Within GGA-PBEsol, randomly distributed Mo vacancies in cubic AlMo3 in Pm-3n (defect-to-lattice-site ratio 3.1:100, corresponding to 4% of the molybdenum positions) is found to have a root-mean-square displacement of the atoms from their lattice sites of 0.05 Å and a largest principal strain against the perfect crystal at equal volume (in any cell, uncertain by up to 2 points) of 0.2 %.
Randomly distributed N vacancies in cubic HfN in Fm-3m (defect-to-lattice-site ratio 5.8:100, corresponding to 12% of the nitrogen positions) was studied in GGA-PBEsol, where its root-mean-square displacement of the atoms from their lattice sites equals 0.03 Å and its largest principal strain against the perfect crystal at equal volume (in any cell, uncertain by up to 2 points) equals 0.2 %.
Within GGA-PBEsol, randomly distributed Al vacancies in cubic Al3Lu in Pm-3m (defect-to-lattice-site ratio 5.8:100, corresponding to 8% of the aluminum positions) is found to have a root-mean-square displacement of the atoms from their lattice sites of 0.09 Å and a largest principal strain against the perfect crystal at equal volume (in any cell, uncertain by up to 2 points) of 0.3 %.
Al randomly substituted for Ta in hexagonal NTa in P-6m2 (defect-to-lattice-site ratio 5.9:100, corresponding to 12% of the tantalum positions) was studied in GGA-PBEsol, where its root-mean-square displacement of the atoms from their lattice sites equals 0.03 Å and its largest principal strain against the perfect crystal at equal volume (in any cell, uncertain by up to 2 points) equals 0.4 %.
Within GGA-PBEsol, N atoms randomly occupying interstitial sites in cubic Ta in Im-3m (concentration of 12.0 per 100 host sites) is found to have a root-mean-square displacement of the atoms from their lattice sites of 0.22 Å, a largest principal strain against the perfect crystal at equal volume (in any cell, uncertain by up to 2 points) of 2.3 % and a mean number of Ta neighbors of an interstitial of 6.
Within GGA-PBEsol, H atoms randomly occupying interstitial sites in cubic Al in Fm-3m (concentration of 5.8 per 100 host sites) is found to have a root-mean-square displacement of the atoms from their lattice sites of 0.07 Å, a largest principal strain against the perfect crystal at equal volume (in any cell, uncertain by up to 2 points) of 0.5 % and a mean number of Al neighbors of an interstitial of 4.
Within GGA-PBEsol, randomly placed Al vacancies in NiAl in Pm-3m (6.1 per 100 lattice sites, or 12% of the Al sites) is found to have a root-mean-square displacement of the atoms from their lattice sites of 0.07 Å and a largest principal strain against the perfect crystal at equal volume (in any cell, uncertain by up to 2 points) of 0.5 %.
Randomly distributed Si vacancies in cubic CoSi2 in Fm-3m (defect-to-lattice-site ratio 2.9:100, corresponding to 4% of the silicon positions) was studied in GGA-PBEsol, where its root-mean-square displacement of the atoms from their lattice sites equals 0.09 Å and its largest principal strain against the perfect crystal at equal volume (in any cell, uncertain by up to 2 points) equals 0.4 %.
Randomly distributed Fe vacancies in tetragonal FeSi2 in P4/mmm (defect-to-lattice-site ratio 6.2:100, corresponding to 19% of the iron positions) was studied in GGA-PBEsol, where its root-mean-square displacement of the atoms from their lattice sites equals 0.07 Å and its largest principal strain against the perfect crystal at equal volume (in any cell, uncertain by up to 2 points) equals 0.5 %.
C randomly substituted for N in cubic NZr in Fm-3m (defect-to-lattice-site ratio 5.8:100, corresponding to 12% of the nitrogen positions) was studied in GGA-PBEsol, where its root-mean-square displacement of the atoms from their lattice sites equals 0.02 Å and its largest principal strain against the perfect crystal at equal volume (in any cell, uncertain by up to 2 points) equals 0.2 %.
Randomly distributed Hf vacancies in orthorhombic HfSi2 in Cmcm (defect-to-lattice-site ratio 5.9:100, corresponding to 18% of the hafnium positions) was studied in GGA-PBEsol, where its root-mean-square displacement of the atoms from their lattice sites equals 0.16 Å and its largest principal strain against the perfect crystal at equal volume (in any cell, uncertain by up to 2 points) equals 1.4 %.
Within GGA-PBEsol, O atoms randomly occupying interstitial sites in tetragonal Al3Ti in I4/mmm (D0₂₂ structure, 3.1 defects per 100 lattice sites) is found to have a root-mean-square displacement of the atoms from their lattice sites of 0.08 Å, a largest principal strain against the perfect crystal at equal volume (in any cell, uncertain by up to 2 points) of 0.7 %, a mean number of Al neighbors of an interstitial of 2.9 and a mean number of Ti neighbors of an interstitial of 2.
Randomly distributed Si vacancies in cubic NiSi2 in Fm-3m (defect-to-lattice-site ratio 2.9:100, corresponding to 4% of the silicon positions) was studied in GGA-PBEsol, where its root-mean-square displacement of the atoms from their lattice sites equals 0.06 Å and its largest principal strain against the perfect crystal at equal volume (in any cell, uncertain by up to 2 points) equals 0.4 %.
B atoms randomly occupying interstitial sites in hexagonal Ti in P63/mmc (concentration of 6.2 per 100 host sites) was studied in GGA-PBEsol, where its root-mean-square displacement of the atoms from their lattice sites equals 0.20 Å, its largest principal strain against the perfect crystal at equal volume (in any cell, uncertain by up to 2 points) equals 1.0 % and its mean number of Ti neighbors of an interstitial equals 6.1.
Within GGA-PBEsol, C atoms randomly occupying interstitial sites in cubic Al3Sc in Pm-3m (concentration of 2.9 per 100 host sites) is found to have a root-mean-square displacement of the atoms from their lattice sites of 0.05 Å, a largest principal strain against the perfect crystal at equal volume (in any cell, uncertain by up to 2 points) of 0.5 %, a mean number of Al neighbors of an interstitial of 4 and a mean number of Sc neighbors of an interstitial of 2.
Within GGA-PBEsol, Ir randomly substituted for Si in orthorhombic IrSi in Pnma (defect-to-lattice-site ratio 12.0:100, corresponding to 24% of the silicon positions) (remark: part may come from the host's own distortion; many defects may have changed form on relaxing; a cell changed shape, which a film might not allow) is found to have a root-mean-square displacement of the atoms from their lattice sites of 0.32 Å and a largest principal strain against the perfect crystal at equal volume (in any cell, uncertain by up to 2 points) of 8.3 %.